Simulation summary

K2Li2ZrTe4 (C2), substitutional Hf on the Zr site (Hf_Zr), 1 out of 4 by vdW-DF2 (remark: doubtful: it includes the strain energy of another functional's geometry) => substitution energy E_sub 0.16 eV
spinel nickel germanate, substitutional Zr on the Ni site (Zr_Ni), 1 out of 8 by DFT-PBEsol => substitution energy E_sub -5.18 eV